Calculated properties

| crystal | space group | case | method | remark | result |
|---|---|---|---|---|---|
| intermetallic MgLaSn | I4/mmm, No. 139 | - | OFR2 | - | density of states within about 0.2 eV of the Fermi energy 0.502 states/eV per atom |
| Hf₂ZrNbN₄ (hafnium zirconium niobium nitride) | R3̄m, No. 166 | (112̄0) slab, 6.3 Å thick layer | PBEsol | - | surface energy 2.8 J m-2 |
| Ba₃ScFe₂O₉ (barium scandium iron oxide) | P3̄m1, No. 164 | neutral Sc_Ba (site 2 of 2), 30-atom simulation cell | r²SCAN | doubtful | spin polarization ratio near the Fermi energy 65.44 % |
| Ba₂Si (barium silicide) | Pnma, No. 62 | (001) slab, 19.9 Å thick layer | optB88-vdW | - | calculated bandgap 0.0 eV |
| BaMnIrAs₂ (barium manganese iridium arsenide) | I4̄m2, No. 119 | (100) slab, 5.9 Å thick layer | HSE06 | not the ground state | magnetic moment per atom 0.8 μ_B/atom |
| TiNb2Ge6 | C222 | - | SG4 | - | ΔHf -0.6 eV per atom |
| Y₂ZnSb₄ (yttrium zinc antimonide) | P4̄m2, No. 115 | neutral V_Sb (site 2 of 3), 28-site supercell, all Δμ = 0 relative to the elemental phases | PET-OMAD-S (machine-learned potential) | - | E_f 1.0 eV |
| SnGeTe₂ | Cm, No. 8 | (010) slab, 6.4 Å thick layer | r²SCAN | - | electron affinity χ 4.2 eV |
| MgB₄ (magnesium tetraboride) | Pnma, No. 62 | Cu-on-B substitution (6-fold site), site fraction 1/32 | r²SCAN | - | a-axis lattice constant 5.488 Å; length of lattice vector b 4.406 Å; lattice parameter c 7.568 Å; doped-site bond distance d_avg, averaged over the 6 nearest neighbours 2.051 Å; volumetric strain based on volume per atom 2.941 % |
| La8Ge5Te | I-4 | - | PBEsol | - | density of states within about 0.4 eV of the Fermi energy 0.701 states/eV per atom |
| intermetallic TaW | Fd3̄m, No. 227 | (110) slab, 6.8 Å thick layer | HSE06 | - | density of states within about 0.2 eV of the Fermi energy 0.719 states/eV per atom |
| SnHf₄C₂Se | P6̄m2, No. 187 | Br_Se, substitution level 1/4 | MS0 | - | density of states within about 0.4 eV of the Fermi energy 0.291 states/eV per atom |